{"compound": "polar orthorhombic (Pca21) Hf0.5Zr0.5O2 with Gd on 6.25% of the cation sites and Ta on 6.25% of the cation sites", "system": "relaxed lattice parameters and positions (zero stress), one Hf14Zr14Gd2Ta2O64 SQS, no configurational averaging", "method": "DFT-HSE06", "remark": "not checked against measurements", "B_VRH [GPa]": 206, "modulus of rigidity (Hill average) [GPa]": 108}
{"compound": "polar orthorhombic Hf0.5Zr0.5O2 containing Ge on 6.25% of cation sites and uncompensated V_O on 3.12% of O sites", "system": "relaxed lattice parameters and positions (zero stress), one Hf15Zr15Ge2O62 SQS, no configurational averaging", "method": "DFT-r2SCAN", "remark": "not checked against measurements", "B_VRH [GPa]": 176, "modulus of rigidity (Hill average) [GPa]": 97}
{"compound": "tetragonal (P42/nmc) Hf0.5Zr0.5O2 co-doped with La on 6.25% and Al on 6.25% of the cation sites, with compensating vacancies on 3.12% of the O sites", "system": "relaxed lattice parameters and positions (zero stress), one Hf14Zr14La2Al2O62 SQS, no configurational averaging", "method": "r2SCAN+rVV10", "remark": "not checked against measurements; the tetragonal cell is distorted, and is tetragonal only on average", "B_VRH [GPa]": 205, "modulus of rigidity (Hill average) [GPa]": 68}
{"compound": "polar orthorhombic (Pca21) HfO2 with Gd on 12.5% of the cation sites, Si on 6.25% of the cation sites and compensating vacancies on 3.12% of the O sites", "system": "stress-free, one quasi-random Hf26Gd4Si2O62 cell", "method": "DFT-PBEsol", "remark": "not checked against measurements; the polar phase is strongly distorted", "B_VRH [GPa]": 47, "modulus of rigidity (Hill average) [GPa]": 69}
{"compound": "tetragonal (P42/nmc) ZrO2 co-doped with Al on 6.25% and Sc on 6.25% of the cation sites, with compensating vacancies on 3.12% of the O sites", "system": "relaxed lattice parameters and positions (zero stress), one Zr28Al2Sc2O62 SQS, no configurational averaging", "method": "r2SCAN+rVV10", "remark": "not checked against measurements; the tetragonal cell is distorted, and is tetragonal only on average", "B_VRH [GPa]": 204, "modulus of rigidity (Hill average) [GPa]": 78}
{"compound": "polar orthorhombic (Pca21) Hf0.5Zr0.5O2 with In on 6.25% of the cation sites and Ta on 6.25% of the cation sites", "system": "relaxed lattice parameters and positions (zero stress), one Hf14Zr14In2Ta2O64 SQS, no configurational averaging", "method": "DFT-PBEsol", "remark": "not checked against measurements", "B_VRH [GPa]": 206, "modulus of rigidity (Hill average) [GPa]": 104}
{"compound": "polar orthorhombic (Pca21) ZrO2 with Gd on 12.5% of the cation sites, Ge on 6.25% of the cation sites and compensating vacancies on 3.12% of the O sites", "system": "stress-free, one quasi-random Zr26Gd4Ge2O62 cell", "method": "DFT-r2SCAN", "remark": "not checked against measurements; the polar phase is strongly distorted", "B_VRH [GPa]": 177, "modulus of rigidity (Hill average) [GPa]": 79}
{"compound": "o-Hf0.5Zr0.5O2 (Pca2₁, polar) with 3.12% of O sites vacant and uncompensated", "system": "relaxed lattice parameters and positions (zero stress), one Hf16Zr16O62 SQS, no configurational averaging", "method": "DFT-r2SCAN", "remark": "not checked against measurements", "B_VRH [GPa]": 207, "modulus of rigidity (Hill average) [GPa]": 110}
{"compound": "HfO2 in the polar orthorhombic Pca2_1 structure with V replacing 12.5% of the cations and 3.12% of the cation sites left empty for charge compensation", "system": "relaxed lattice parameters and positions (zero stress), one Hf27V4O64 SQS, no configurational averaging", "method": "DFT-HSE06", "remark": "not checked against measurements", "B_VRH [GPa]": 103, "modulus of rigidity (Hill average) [GPa]": 73}
{"compound": "polar Pca2₁ Hf0.5Zr0.5O2 containing Pb on 6.25% of cation sites together with compensating O-site vacancies on 3.12% of O sites", "system": "relaxed lattice parameters and positions (zero stress), one Hf15Zr15Pb2O62 SQS, no configurational averaging", "method": "DFT-HSE06", "remark": "not checked against measurements", "B_VRH [GPa]": 184, "modulus of rigidity (Hill average) [GPa]": 99}
{"compound": "tetragonal (P42/nmc) Hf0.75Zr0.25O2 with Sc on 6.25% of the cation sites and compensating vacancies on 1.56% of the O sites", "system": "stress-free, one quasi-random Hf23Zr7Sc2O63 cell", "method": "r2SCAN+rVV10", "remark": "not checked against measurements", "B_VRH [GPa]": 191, "modulus of rigidity (Hill average) [GPa]": 59}
{"compound": "polar orthorhombic (Pca21) Hf0.5Zr0.5O2 with Gd on 12.5% of the cation sites and Nb on 12.5% of the cation sites", "system": "relaxed lattice parameters and positions (zero stress), one Hf12Zr12Gd4Nb4O64 SQS, no configurational averaging", "method": "DFT-HSE06", "remark": "not checked against measurements; uncertain, as one strain is very soft", "B_VRH [GPa]": 141, "modulus of rigidity (Hill average) [GPa]": 89}